Calculations on a vacuum-separated HfO<sub>2</sub> (100) slab containing 6 cation planes and constructed from the non-centrosymmetric orthorhombic structure (space group Pca2_1) (polar axis c, 1×2 cell, bare, doped with 1 Si for Hf per 51 Å² cell, dopants in the middle layers) with r2SCAN+rVV10 (remark: not checked against measurements; includes the doped film's leaving its phase) yield a Si dopant formation energy with α-cristobalite as the source and m-HfO<sub>2</sub> as the sink of 0.422 eV per Si and a magnitude of the doping-induced change in the vacuum-level step of 0.08 eV.
Calculations on H<sub>i</sub> migration in hexagonal Ti<sub>2</sub>AlC (P6<sub>3</sub>/mmc) with r2SCAN+rVV10 on rescaled r2SCAN geometries (remark: not checked against measurements) yield a classical (001) in-plane migration barrier (no ZPE) of 0.39 eV and a diffusion barrier in the (001) plane with r2SCAN zero-point correction of 0.35 eV.
With scalar-relativistic LDA, we obtain for the argon–osmium neutral-atom pair in isolation (lowest electronic state found, relative to the separate atoms) (remark: not checked against measurements) a potential energy of interaction with the atoms 0.3 Å apart of 7890.1 eV, a potential energy of interaction with the atoms 0.35 Å apart of 5278.9 eV, a potential energy of interaction with the atoms 0.4 Å apart of 3642.6 eV, a potential energy of interaction with the atoms 0.45 Å apart of 2561.8 eV, a potential energy of interaction with the atoms 0.5 Å apart of 1841.9 eV and a potential energy of interaction with the atoms 0.6 Å apart of 1018.9 eV.
Calculations on solid Ti(C15H27Si)2 (C15H27Si has SMILES Cc1c(C)c([Si](C)(C)C(C)(C)C)[c-](C)c1C) (molecular crystal, space group P21/c, 2 formula units per primitive cell, an ordered model of a disordered crystal) with rev-vdW-DF2 (remark: this method missed its lab check on differences between like compounds; this functional's sublimation energies depend on the pseudopotentials) yield an energy of sublimation in the static-lattice approximation of 156.8 kJ/mol, an enthalpy of sublimation at 298 K, estimated as the static sublimation energy minus 2RT of 151.9 kJ/mol, a negative of the intermolecular lattice energy of 170.2 kJ/mol and an energy change upon gas-phase geometry optimization of a molecule extracted from the crystal of -13.4 kJ/mol.
Calculations on the surface reaction CH<sub>3</sub>CNCH_ads → CH<sub>2</sub>CNCH_ads + H_ads on single-crystal Ir(111) with r2SCAN+rVV10//rev-vdW-DF2 (remark: not checked against measurements) yield a reaction energy at infinite separation of the adsorbed species of -0.12 eV.
Calculations on the first intermediate in the aqueous cleavage of the Si-N bond of Si(NH2)3-NHSiH3 (a cluster model of silicon nitride) by water (helped by H2PO4⁻) (3 further explicit waters, etchant at 1 mol/L, associative path; at this point: adduct) with ωB97M-V/SMD//B3LYP-D4 yield a bond order (Wiberg) of the Si–N linkage to the departing fragment of 0.75, an IAO net charge q(Si) of the central atom of 1.71 e, an IAO partial charge of the leaving nitrogen atom of -1.19 e and a Wiberg bond index of the newly formed Si–O bond of 0.44.
With ωB97M-V//PBE0-D3(BJ), we obtain for the gas-phase reaction Sc(OEt)3 → Sc(OH)(OEt)2 + C2H4 (remark: not checked against measurements) a reaction enthalpy change, ΔH<sub>rxn</sub> (298 K) of 58.7 kJ/mol, a reaction Gibbs free energy at 298 K and 1 bar of 11 kJ/mol, a reaction Gibbs free energy at 500 K and 1 bar of -24 kJ/mol and a reaction Gibbs free energy at 700 K and 1 bar of -60 kJ/mol.
With scalar-relativistic r2SCAN, we obtain for the carbon–hafnium neutral-atom pair in isolation (lowest electronic state found, relative to the separate atoms) (remark: not checked against measurements; lacks spin-orbit coupling, which matters here) a potential energy of interaction with the atoms 0.8 Å apart of 119.5 eV, a potential energy of interaction with the atoms 0.9 Å apart of 68.55 eV, a potential energy of interaction with the atoms 1 Å apart of 39.15 eV, a potential energy of interaction with the atoms 1.1 Å apart of 21.43 eV, a potential energy of interaction with the atoms 1.2 Å apart of 10.82 eV and a potential energy of interaction with the atoms 1.3 Å apart of 4.291 eV.